amorphous SiO2 with 4.1 OH per nm², reaction Mo(cht)(CO)3 → Mo(cht)(CO)2* + CO (Mo(cht)(CO)3 = tricarbonyl(cycloheptatriene)molybdenum) at a full inhibitor layer of acetic acid (bound by AcOH + OH* → C2H3O2* + H2O; 3.4 per nm²), 1.45 nm² cell, gas at 10 Pa by transition-state theory on rev-vdW-DF2//r²SCAN+rVV10 (remark: not checked against measurements; a spectator ligand has slipped on or left its metal; a structure isn't fully relaxed; from a constrained structure, not a true saddle; one patch of a glass that a learned potential made; the slab has a lower form; with estimated vibrations) -> log10 of the rate constant of the reaction from the adsorbed state in s⁻¹ (250 °C) -9.7
gas-phase reaction WCl5 + SiH(NH2)3 → WHCl4 + SiCl(NH2)3, second reactant: a molecular model of a hydride on nitride; surface modeled: silicon nitride by ωB97X-D3(BJ) -> W-Cl distance (reacting bond in the first reactant) 2.30 Å, W-Cl Mayer bond order (reacting bond in the first reactant) 1.10, Hirshfeld charge on the W in the first reactant 0.51 e, Si-H distance (reacting bond in the second reactant) 1.49 Å, Si-H Mayer bond order (reacting bond in the second reactant) 0.95, Hirshfeld charge on the Si in the second reactant 0.42 e
gas-phase dissociative electron attachment e⁻ + AsH2Ph → AsH2 + Ph⁻ by r²SCAN-D4//ωB97X-D3(BJ) (remark: not checked against measurements) -> thermochemical threshold energy at 0 K 2.02 eV
polar Pca2₁ Hf₀.₅Zr₀.₅O₂ containing Cr on 12.5% of cation sites together with compensating O-site vacancies on 3.12% of O sites, relaxed lattice parameters and positions (zero stress), one Hf₁₄Zr₁₄Cr₄O₆₂ SQS, no configurational averaging by r²SCAN+rVV10 -> volume per cation site 33.09 Å³, mean polar displacement of the anions from their fluorite sites 0.237 Å, net spin moment of the cell (from a start with parallel spins) 12 μB
V_O–2F complex near the interface of a-Al₂O₃ on a-InGaZnO₄, 6.6 Å from interface 2 on the amorphous InGaZnO₄ side by r2SCAN (remark: one site in one model; a lower structure may be missing; not checked against measurements) -> binding energy (positive if bound) relative to 2 separate atoms of interstitial F 6.3 Å into the amorphous InGaZnO4 (Fermi level at the VBM of amorphous InGaZnO4) 0.31 eV, binding energy (positive if bound) relative to 2 separate atoms of interstitial F 6.3 Å into the amorphous InGaZnO4 (Fermi level at mid-gap of amorphous InGaZnO4) 1.86 eV
Al, substitutional Ta (TaAl) by r2SCAN (remark: the same calculation in PBEsol missed its lab check) -> isotropic principal value of the elastic dipole (positive if it expands the crystal) 0.9 eV
amorphous SiO₂ (densified) containing one interstitial Li atom, charge state 0, averaged over the lowest-energy site in each cell by DD-PBE0 on r²SCAN geometries (remark: not checked against measurements; the glass is a bond-switching model; charge or spin leaves the guest in some cells) -> solution energy (against a free Li atom) -1.16 eV
InP, substitutional Sb impurity at the In site (SbIn), charge state +2, free-carrier scattering neglected, defect concentration 1 × 10²⁰ cm⁻³ by r²SCAN + T-matrix and Boltzmann transport (remark: this method missed its lab check on dopants that give free carriers; the defect's scattering is probably a little low) -> mean phonon-defect scattering rate from the force-constant change alone (0.5 THz) 0.0069 ns⁻¹, mean phonon-defect scattering rate from the force-constant change alone (1 THz) 0.14 ns⁻¹, mean phonon-defect scattering rate from the force-constant change alone (1.5 THz) 3.9 ns⁻¹, mean phonon-defect scattering rate from the force-constant change alone (2 THz) 43 ns⁻¹, mean phonon-defect scattering rate from the force-constant change alone (3 THz) 46 ns⁻¹
the aqueous half-reaction [MoOCl2(OH)(H2O)2] + H⁺ + e⁻ ⇌ [MoOCl2(H2O)3] by ωB97M-V/SMD//B3LYP-D4 with 12 explicit outer waters (remark: the method's mean absolute error on like measurements is 0.19 V) -> standard reduction potential vs SHE 0.23 V
bare (001) face of TiSi₂ in the C54 structure (Strukturbericht notation), reaction EtOH → OEt* + H* (by O-H scission; EtOH = ethanol), surface cell area 1.57 nm² by optB88-vdW//r²SCAN+rVV10 (remark: not checked against measurements; other bonds change too; the slab has a lower form) -> reaction energy (from the separated reactants to the adsorbed products) -1.98 eV
tetragonal (P42/nmc) Hf0.5Zr0.5O2 with Ba on 3.12% of the cation sites and compensating vacancies on 1.56% of the O sites, clamped to the polar phase's (111) plane at -2% biaxial strain, in its own lowest orientation, one quasi-random Zr16Hf15BaO63 cell by r2SCAN (remark: the same calculation in r2SCAN+rVV10 missed its lab check; the tetragonal cell is distorted, and is tetragonal only on average) -> mean static permittivity (at fixed strain) 29.0, static permittivity normal to the film (at fixed strain, with its fourfold axis at about 55° to the film's normal) 28.6, lowest principal static permittivity (at fixed strain) 18.7, middle principal static permittivity (at fixed strain) 30.0, highest principal static permittivity (at fixed strain) 38.5
Si, substitutional Pt (PtSi), lowest-energy structure taken separately for each charge by HSE06 (remark: the spin is unsure; a charge isn't stable at this strain) -> change in formation energy at -2% biaxial strain in the (001) plane in the most favourable orientation (charge -1, Fermi level at the valence band top) -359 meV
Ir on Ru's site in amorphous Ru72B28, mean over sites by r2SCAN (remark: not checked against measurements; a learned potential made the glass) -> substitution energy (against bulk Ir and bulk Ru) -0.09 eV
the reaction SiH3N(C(CH3)(NCH(CH3)2))(CH(CH3)2)* → SiH2N(C(CH3)(NCH(CH3)2))(CH(CH3)2)* + H* on Si-terminated CoSi2(111) by rev-vdW-DF2 (remark: this method missed its lab check) -> activation barrier from the adsorbed reactant 0.46 eV, energy of the transition state relative to the gas-phase reactant -0.51 eV
bare Mo(110), reaction NH2* → NH* + H* (ligand's decomposition on a metal; following NH3 → NH2* + H), 1.12 nm² cell by r²SCAN+rVV10 -> activation barrier 0.51 eV, reverse barrier 1.47 eV
F-43m GaAs containing 6.9×10²⁰ cm⁻³ of Sn_Ga defects (3.12% of Ga sites), host at its undoped r2SCAN lattice constants, with an ordered array of neutral impurities by r2SCAN (remark: the same calculation in HSE06 missed its lab check) -> change from spin-orbit coupling in the optical effective mass (undoped host with as many electrons in rigid bands) 0.0 %
cubic Ni (space group Fm3̄m, No. 225), Au solute atom at the (111) surface, unreconstructed stepped (332) slab, type-B close-packed step edge with a triangular microfacet, terraces 11.3 Å across, 7.3 Å of step per Au impurity, with Au on an outermost-layer Ni site at the centre of the terrace taken as zero by RPBE on rescaled PBEsol geometries (remark: not checked against measurements) -> site energy (in place of a step-edge Ni atom) -0.24 eV, site energy (in place of a top-layer Ni atom at the step's foot) 0.56 eV, site energy (attached to the step as an adatom, with the extra Ni atom at the bulk's energy) -0.08 eV, site energy (as an adatom on the terrace, with the extra Ni atom at the bulk's energy) 0.36 eV
gas-phase adduct of RhCl(CO)₂ with N₂H₄ preceding oxidative addition to form Rh(NH₂)₂Cl(CO)₂, spin singlet by ωB97M-V//ωB97X-D3(BJ) (remark: not checked against measurements) -> enthalpy at 298 K relative to the separated reactants -159.7 kJ/mol
F on O's site in a stack of monoclinic HfO₂(010) between TiN(001) electrodes with 3.7 more O per nm², d = 2.0 Å from the electrode's outermost plane, interface 1, 2 Hf + 1 Ti coordination, 9.4×10¹³ cm^-2 by r2SCAN (remark: one site in one model; only its sign was checked against measurements) -> shift of the electron barrier (positive if the effective work function rises) -0.14 eV
orthorhombic Nb₃B₃C (space group Cmcm, No. 63), DFT-r2SCAN optimised structure, c0 < a0 < b0 by LAK + Boltzmann transport with a constant mean free path (remark: the same calculation in r2SCAN missed its lab check; so anisotropic that a polycrystal's value can lie far from the mean) -> apparent carrier density from the size of the mean Hall coefficient at 295 K 1.35 ×10²² cm⁻³, Hall mobility at 295 K per nm of mean free path 2.75 cm²/(V s)
clean TiN(100), reaction [CH3O]* + Mo(NtBu)2(NMe2)2 → NMe2* + [CH3O]Mo(NtBu)2(NMe2) (Mo(NtBu)2(NMe2)2 = bis(tert-butylimido)bis(dimethylamido)molybdenum) at a full inhibitor layer of trimethoxy(propyl)silane (bound by Si(nPr)(OMe)3 → SiC5H13O2* + CH3O*; 1.7 per nm²), less one molecule per cell,, lateral cell area 1.78 nm², under 10 Pa of gas by transition-state theory on r²SCAN+rVV10 (remark: not checked against measurements; from a constrained structure, not a true saddle; the constraint may raise the top; the products lie above the transition state; with estimated vibrations) -> Arrhenius activation energy of the reaction from the adsorbed state (250 °C) 1.29 eV, log10 of the prefactor of the reaction from the adsorbed state in s⁻¹ (250 °C) 13.1, log10 of the rate constant of the reaction from the adsorbed state in s⁻¹ (250 °C) 0.6, log10 of the reaction probability per collision (250 °C) -11.2
cyclic C(CH₃)N(CH₃)SiN(CH₃) adsorbed on the Ru(101̄1) surface by rev-vdW-DF2 -> shortest bond from adsorbate C to surface Ru 2.16 Å, shortest bond from adsorbate N to surface Ru 2.13 Å, shortest bond from adsorbate Si to surface Ru 2.44 Å, C-C bond length within the adsorbate 1.51 Å, longest C-N bond length within the adsorbate 1.48 Å, N-Si bond length within the adsorbate 1.90 Å
cleavage of the Ge-H bond in Ge(GeH₃)₂F-H (Ge cluster model) by aqueous HF₂⁻, associative pathway, 3 additional explicit waters, etchant concentration 1 mol/L by PBE0-D3(BJ)/SMD//B3LYP-D4 (remark: this method missed its lab check; no saddle was found, so a constrained structure stands in for it) -> Gibbs energy of the first transition state relative to the separated reactants (Ge-F forms, 25 °C) 38.0 kJ/mol
monoclinic HfO2 (space group P21/c), Re on Hf's site, in its lowest form at each charge by DD-r²SCAN (remark: not checked against measurements) -> relaxation volume (charge 0) 0.1 Å³